Computed values

formula & space group & system & theory & remark & result \\
\hline
monoclinic HfO2 & P21/c & interstitial S, in the lowest form on its migration path & DFT-HSE06 & a rival form or path lies close; not checked against measurements & minimum eigenvalue of the elastic dipole tensor P(q = +2), electron chemical potential at the VBM (positive for a defect that expands the host) 10.1 eV; middle principal elastic dipole moment at charge +2, Fermi level at VBM (sign convention: positive expands the crystal) 12.6 eV; largest principal elastic dipole component, q = +2, Fermi level referenced to and set at the VBM (positive sign for lattice dilation) 20.7 eV \\
monoclinic zirconium oxide & - & H interstitial defect, charge-state-specific ground-state geometry & DFT-r2SCAN & not checked against measurements & minimum eigenvalue of the elastic dipole tensor P(q = -1), electron chemical potential at the VBM (positive for a defect that expands the host) -1.3 eV; middle principal elastic dipole moment at charge -1, Fermi level at VBM (sign convention: positive expands the crystal) 3.2 eV; largest principal elastic dipole component, q = -1, Fermi level referenced to and set at the VBM (positive sign for lattice dilation) 9.0 eV \\
hexagonal La2O3 & P-3m1 & interstitial Ru, in the lowest form on its migration path & DFT-HSE06 & the supercell may bias an open shell's anisotropy; not checked against measurements & minimum eigenvalue of the elastic dipole tensor P(q = +1), electron chemical potential at the VBM (positive for a defect that expands the host) -0.6 eV; middle principal elastic dipole moment at charge +1, Fermi level at VBM (sign convention: positive expands the crystal) 5.6 eV; largest principal elastic dipole component, q = +1, Fermi level referenced to and set at the VBM (positive sign for lattice dilation) 12.3 eV \\
theta-aluminium oxide & - & H interstitial defect, charge-state-specific ground-state geometry & DD-r²SCAN & not checked against measurements & minimum eigenvalue of the elastic dipole tensor P(q = +1), electron chemical potential at the VBM (positive for a defect that expands the host) -1.1 eV; middle principal elastic dipole moment at charge +1, Fermi level at VBM (sign convention: positive expands the crystal) 3.7 eV; largest principal elastic dipole component, q = +1, Fermi level referenced to and set at the VBM (positive sign for lattice dilation) 6.5 eV \\
hafnon (hafnium orthosilicate) & - & Si vacancy, charge-state-specific ground-state geometry & DFT-r2SCAN & the supercell may bias an open shell's anisotropy; not checked against measurements & minimum eigenvalue of the elastic dipole tensor P(q = -1), electron chemical potential at the VBM (positive for a defect that expands the host) -4.0 eV; middle principal elastic dipole moment at charge -1, Fermi level at VBM (sign convention: positive expands the crystal) 6.5 eV; largest principal elastic dipole component, q = -1, Fermi level referenced to and set at the VBM (positive sign for lattice dilation) 11.9 eV \\
β-trisilicon tetranitride & - & O-on-N substitution complexed with an O interstitial defect, charge-state-specific ground-state geometry & DD-r²SCAN & not checked against measurements & minimum eigenvalue of the elastic dipole tensor P(q = -1), electron chemical potential at the VBM (positive for a defect that expands the host) -3.3 eV; middle principal elastic dipole moment at charge -1, Fermi level at VBM (sign convention: positive expands the crystal) -0.7 eV; largest principal elastic dipole component, q = -1, Fermi level referenced to and set at the VBM (positive sign for lattice dilation) 12.8 eV \\
ZrSiO4 & I41/amd & La on Zr's site, in its lowest form at each charge & HSEsol & the supercell may bias an open shell's anisotropy; not checked against measurements & minimum eigenvalue of the elastic dipole tensor P(q = +1), electron chemical potential at the VBM (positive for a defect that expands the host) 24.3 eV; middle principal elastic dipole moment at charge +1, Fermi level at VBM (sign convention: positive expands the crystal) 25.2 eV; largest principal elastic dipole component, q = +1, Fermi level referenced to and set at the VBM (positive sign for lattice dilation) 31.5 eV \\
gallium(III) nitride & - & P-on-N substitution complexed with a N vacancy, charge-state-specific ground-state geometry & DD-r²SCAN & not checked against measurements & minimum principal component of the elastic dipole tensor for q = 0 (positive = expansive) 10.1 eV; intermediate eigenvalue of the elastic dipole tensor in charge state 0 (positive for lattice expansion) 11.7 eV; largest principal value of the elastic dipole tensor in charge state 0 (positive for lattice expansion) 24.1 eV \\
α-titanium & P63/mmc, No. 194 & substitutional Fe dopant & DFT-PBEsol & this method missed its lab check & lowest eigenvalue of the elastic dipole tensor (positive for lattice expansion) -7.3 eV; middle principal value of the elastic dipole tensor P_ij (positive = expands the crystal) -6.7 eV; elastic dipole tensor, max. principal value (> 0 for expansion) -1.5 eV \\
β-carborundum & - & B-on-C substitution complexed with a H interstitial defect, charge-state-specific ground-state geometry & DFT-r2SCAN & not checked against measurements & minimum principal component of the elastic dipole tensor for q = 0 (positive = expansive) 6.2 eV; intermediate eigenvalue of the elastic dipole tensor in charge state 0 (positive for lattice expansion) 9.4 eV; largest principal value of the elastic dipole tensor in charge state 0 (positive for lattice expansion) 11.6 eV \\
low quartz (silicon dioxide) & - & P-on-Si substitution complexed with an O vacancy, charge-state-specific ground-state geometry & DD-r²SCAN & the supercell may bias an open shell's anisotropy; not checked against measurements & minimum principal component of the elastic dipole tensor for q = 0 (positive = expansive) -5.5 eV; intermediate eigenvalue of the elastic dipole tensor in charge state 0 (positive for lattice expansion) -1.5 eV; largest principal value of the elastic dipole tensor in charge state 0 (positive for lattice expansion) 2.1 eV \\
HfZrO4 & Pc & interstitial Br, an ordered alloy, in the lowest form on its migration path & DFT-PBEsol & a rival form or path lies close; not checked against measurements & minimum eigenvalue of the elastic dipole tensor P(q = +1), electron chemical potential at the VBM (positive for a defect that expands the host) 13.5 eV; middle principal elastic dipole moment at charge +1, Fermi level at VBM (sign convention: positive expands the crystal) 26.1 eV; largest principal elastic dipole component, q = +1, Fermi level referenced to and set at the VBM (positive sign for lattice dilation) 30.1 eV \\
elemental silicon & - & substitutional As dopant complexed with an O interstitial defect, charge-state-specific ground-state geometry & DFT-HSE06 & - & minimum eigenvalue of the elastic dipole tensor P(q = +1), electron chemical potential at the VBM (positive for a defect that expands the host) 3.6 eV; middle principal elastic dipole moment at charge +1, Fermi level at VBM (sign convention: positive expands the crystal) 3.9 eV; largest principal elastic dipole component, q = +1, Fermi level referenced to and set at the VBM (positive sign for lattice dilation) 18.6 eV \\
ZnTe & F-43m & interstitial H, in its lowest form at each charge & DFT-HSE06 & not checked against measurements & minimum eigenvalue of the elastic dipole tensor P(q = -1), electron chemical potential at the VBM (positive for a defect that expands the host) 0.4 eV; middle principal elastic dipole moment at charge -1, Fermi level at VBM (sign convention: positive expands the crystal) 1.7 eV; largest principal elastic dipole component, q = -1, Fermi level referenced to and set at the VBM (positive sign for lattice dilation) 2.0 eV \\
c-indium sesquioxide & - & Tc-on-In substitution, charge-state-specific ground-state geometry & DFT-r2SCAN & the supercell may bias an open shell's anisotropy; not checked against measurements & minimum eigenvalue of the elastic dipole tensor P(q = +3), electron chemical potential at the VBM (positive for a defect that expands the host) 0.3 eV; middle principal elastic dipole moment at charge +3, Fermi level at VBM (sign convention: positive expands the crystal) 1.2 eV; largest principal elastic dipole component, q = +3, Fermi level referenced to and set at the VBM (positive sign for lattice dilation) 2.7 eV \\
InGaZnO4 & P2/m & Li on Zn's site next to N on O's site, with its cations ordered, in its lowest form at each charge & DFT-HSE06 & the supercell may bias an open shell's anisotropy; not checked against measurements & minimum eigenvalue of the elastic dipole tensor P(q = +3), electron chemical potential at the VBM (positive for a defect that expands the host) 7.8 eV; middle principal elastic dipole moment at charge +3, Fermi level at VBM (sign convention: positive expands the crystal) 12.5 eV; largest principal elastic dipole component, q = +3, Fermi level referenced to and set at the VBM (positive sign for lattice dilation) 21.7 eV \\
tetragonal germanium oxide & - & F-on-O substitution complexed with an O vacancy, charge-state-specific ground-state geometry & DD-r²SCAN & not checked against measurements & minimum eigenvalue of the elastic dipole tensor P(q = +1), electron chemical potential at the VBM (positive for a defect that expands the host) -7.2 eV; middle principal elastic dipole moment at charge +1, Fermi level at VBM (sign convention: positive expands the crystal) 0.5 eV; largest principal elastic dipole component, q = +1, Fermi level referenced to and set at the VBM (positive sign for lattice dilation) 15.3 eV \\
wurtzite ZnO & P63mc & K on Zn's site, in its lowest form at each charge & HSEsol & not checked against measurements & minimum eigenvalue of the elastic dipole tensor P(q = -1), electron chemical potential at the VBM (positive for a defect that expands the host) 11.0 eV; middle principal elastic dipole moment at charge -1, Fermi level at VBM (sign convention: positive expands the crystal) 11.4 eV; largest principal elastic dipole component, q = -1, Fermi level referenced to and set at the VBM (positive sign for lattice dilation) 11.4 eV \\
hcp cobalt metal & - & substitutional Ir dopant & DFT-PBEsol & the same calculation in RPBE missed its lab check & lowest eigenvalue of the elastic dipole tensor (positive for lattice expansion) 6.8 eV; middle principal value of the elastic dipole tensor P_ij (positive = expands the crystal) 7.4 eV; elastic dipole tensor, max. principal value (> 0 for expansion) 7.4 eV \\
zinc-blende SiGe & - & B-on-Si substitution complexed with a Si vacancy, atomically ordered alloy, global-minimum geometry for each charge state q & DFT-r2SCAN & not checked against measurements & minimum principal component of the elastic dipole tensor for q = 0 (positive = expansive) -18.1 eV; intermediate eigenvalue of the elastic dipole tensor in charge state 0 (positive for lattice expansion) -11.3 eV; largest principal value of the elastic dipole tensor in charge state 0 (positive for lattice expansion) -8.2 eV \\
gallium(III) arsenide & - & Si interstitial defect, ground-state configuration along the migration path & DFT-r2SCAN & this method missed its lab check & minimum eigenvalue of the elastic dipole tensor P(q = +2), electron chemical potential at the VBM (positive for a defect that expands the host) 7.8 eV; middle principal elastic dipole moment at charge +2, Fermi level at VBM (sign convention: positive expands the crystal) 9.6 eV; largest principal elastic dipole component, q = +2, Fermi level referenced to and set at the VBM (positive sign for lattice dilation) 9.6 eV \\
bromellite (beryllia) & - & H interstitial defect complexed with a H interstitial defect, charge-state-specific ground-state geometry & DFT-r2SCAN & the pair may not be bound; not checked against measurements & minimum eigenvalue of the elastic dipole tensor P(q = -2), electron chemical potential at the VBM (positive for a defect that expands the host) 13.3 eV; middle principal elastic dipole moment at charge -2, Fermi level at VBM (sign convention: positive expands the crystal) 22.1 eV; largest principal elastic dipole component, q = -2, Fermi level referenced to and set at the VBM (positive sign for lattice dilation) 22.1 eV \\
wurtzite AlN & P63mc & Hf on Al's site next to O on N's site, in its lowest form at each charge & DFT-r2SCAN & not checked against measurements & minimum principal component of the elastic dipole tensor for q = 0 (positive = expansive) 8.4 eV; intermediate eigenvalue of the elastic dipole tensor in charge state 0 (positive for lattice expansion) 15.4 eV; largest principal value of the elastic dipole tensor in charge state 0 (positive for lattice expansion) 23.4 eV \\
anatase TiO2 & I41/amd & Mg on Ti's site, in its lowest form at each charge & DD-r²SCAN & not checked against measurements & minimum eigenvalue of the elastic dipole tensor P(q = -2), electron chemical potential at the VBM (positive for a defect that expands the host) 1.1 eV; middle principal elastic dipole moment at charge -2, Fermi level at VBM (sign convention: positive expands the crystal) 8.6 eV; largest principal elastic dipole component, q = -2, Fermi level referenced to and set at the VBM (positive sign for lattice dilation) 8.6 eV \\
wolfram & - & substitutional Mg dopant complexed with a monovacancy, ground-state configuration along the migration path & RPBE & the same calculation in PBEsol missed its lab check & lowest eigenvalue of the elastic dipole tensor (positive for lattice expansion) -11.7 eV; middle principal value of the elastic dipole tensor P_ij (positive = expands the crystal) -5.7 eV; elastic dipole tensor, max. principal value (> 0 for expansion) -5.7 eV \\
monoclinic gallia & - & Cu-on-Ga substitution, charge-state-specific ground-state geometry & DFT-r2SCAN & the supercell may bias an open shell's anisotropy; not checked against measurements & minimum eigenvalue of the elastic dipole tensor P(q = +1), electron chemical potential at the VBM (positive for a defect that expands the host) -1.5 eV; middle principal elastic dipole moment at charge +1, Fermi level at VBM (sign convention: positive expands the crystal) -0.6 eV; largest principal elastic dipole component, q = +1, Fermi level referenced to and set at the VBM (positive sign for lattice dilation) 0.3 eV \\
diamond (carbon) & - & substitutional Li dopant, charge-state-specific ground-state geometry & DFT-r2SCAN & the spin is unsure & minimum principal component of the elastic dipole tensor for q = 0 (positive = expansive) 15.8 eV; intermediate eigenvalue of the elastic dipole tensor in charge state 0 (positive for lattice expansion) 16.4 eV; largest principal value of the elastic dipole tensor in charge state 0 (positive for lattice expansion) 17.0 eV \\
sinoite (disilicon dinitride oxide) & - & Cr-on-Si substitution, charge-state-specific ground-state geometry & DFT-r2SCAN & the supercell may bias an open shell's anisotropy; not checked against measurements & minimum eigenvalue of the elastic dipole tensor P(q = -2), electron chemical potential at the VBM (positive for a defect that expands the host) 9.7 eV; middle principal elastic dipole moment at charge -2, Fermi level at VBM (sign convention: positive expands the crystal) 12.2 eV; largest principal elastic dipole component, q = -2, Fermi level referenced to and set at the VBM (positive sign for lattice dilation) 20.9 eV \\
CaF2-type cobalt disilicide & - & W-on-Co substitution complexed with a Co vacancy, ground-state configuration along the migration path & DFT-r2SCAN & not checked against measurements & lowest eigenvalue of the elastic dipole tensor (positive for lattice expansion) 5.2 eV; middle principal value of the elastic dipole tensor P_ij (positive = expands the crystal) 9.5 eV; elastic dipole tensor, max. principal value (> 0 for expansion) 10.0 eV \\
boron nitride & F-43m, No. 216 & H interstitial defect, charge-state-specific ground-state geometry & DFT-r2SCAN & not checked against measurements & minimum eigenvalue of the elastic dipole tensor P(q = -1), electron chemical potential at the VBM (positive for a defect that expands the host) 10.2 eV; middle principal elastic dipole moment at charge -1, Fermi level at VBM (sign convention: positive expands the crystal) 10.2 eV; largest principal elastic dipole component, q = -1, Fermi level referenced to and set at the VBM (positive sign for lattice dilation) 13.5 eV \\
iridium & - & substitutional Pt dopant complexed with a monovacancy, ground-state configuration along the migration path & RPBE & the same calculation in PBEsol missed its lab check & lowest eigenvalue of the elastic dipole tensor (positive for lattice expansion) -9.1 eV; middle principal value of the elastic dipole tensor P_ij (positive = expands the crystal) -8.9 eV; elastic dipole tensor, max. principal value (> 0 for expansion) -8.7 eV \\